{"formula": "Ge2SeTe", "case": "nanosheet", "xc": "HSE03", "ionization potential [eV]": 4.4}